Simulation summary

1. HgTe$_2$Zn (I$\bar{4}$2d), temperature: 300, mass of: Hg, mass: 65.4: Boltzmann equation in r²SCAN+rVV10, with Hg's mass set to 65.4 relative coherence contribution to the lattice thermal conductivity at 300 K (BTE, r2SCAN, one element's mass changed) 6.09 %, four-phonon scattering fraction for heat-carrying modes at 300 K from the Boltzmann transport equation with r2SCAN and an altered atomic mass for one element 34.6 %, mean free path above which phonons carry half of the heat at 300 K (Boltzmann transport equation, r²SCAN, altered mass for one element) 37.6 nm, κ$_L$ along a at 300 K (BTE, r2SCAN, one element's mass modified) 2.17 W/mK, r2SCAN lattice thermal conductivity κ$_{lat}$ in the b direction at 300 K from the Boltzmann transport equation with one element's mass altered 2.17 W/mK, κ$_L$ along c at 300 K (r2SCAN BTE, mass of one atomic species changed) 1.99 W/mK
2. CCaN$_2$Nb$_2$ (P6$_3$/mmc), spin-orbit: if heavy: linear response in r²SCAN electron-phonon interaction constant λ 0.77
3. Re$_4$Ta$_3$V (Im$\bar{3}$m): r2SCAN volume 15.6 Å³ per atom
4. cubic perovskite CuO$_3$Sr: r2SCAN density 5.88 g/cm^3, energy relative to the most stable decomposition products 129 meV atom⁻¹, atomization energy per atom 4.37 eV atom⁻¹, N(E$_F$) 0.51 per eV per atom